Calculated properties

compound & system & theory & remark & lg(k/s⁻¹) at 200 °C & lg(k/s⁻¹) at 300 °C & lg(k/s⁻¹) at 400 °C \\
\hline
outward diffusion of O at the Si/Ti-terminated Ti5Si3(0001) surface & the most weakly bound atom of an adsorbed layer of 10.4 O atoms/nm² (5 per cell), with the others left on the surface, from its most stable site up to 2.15 Å deep to that on the surface & BEEF-vdW + harmonic transition-state theory on rescaled rev-vdW-DF2 geometries and vibrations & not checked against measurements; the saddle leads to a state with another adatom moved & -12.4 & -8.0 & -4.9 \\
outward diffusion of O at the TiN(100) surface & least tightly bound of 4 adsorbed O per cell (5.6 per nm²), returning to its most stable surface site from its most stable site up to 2.15 Å below, with the others kept on the surface & RPBE + harmonic transition-state theory on rescaled rev-vdW-DF2 geometries and vibrations & not checked against measurements; a host atom moved far off its site; a lower route may have been missed & 11.3 & 11.5 & 11.7 \\